Computed values

Formula; Symmetry; Method; Maximum longitudinal piezoelectric stress coefficient [C/m²]; Maximum d_33 over all directions [pC/N]; Largest shear piezoelectric strain coefficient [pC/N]; Magnitude of the hydrostatic piezoelectric strain constant [pC/N]; Maximum longitudinal g coefficient [mV m/N]; Maximum thickness-mode electromechanical coupling coefficient k_t² [%]
CaSc2MoO6; P1; r2SCAN+U and HSE06; 0.83; 5.0; 8.3; 2.4; 38.4; 2.2
Ba8In8O19; Cm; r2SCAN; 0.44; 5.0; 9.6; 2.4; 36.5; 1.0
hexagonal ZnTe; P63mc; r2SCAN+rVV10 and r2SCAN; 0.10; 1.0; 0.9; 0.7; 11.5; 0.1
BaTeF6; Fdd2; r2SCAN; 0.75; 18.4; 15.9; 15.2; 228; 15.7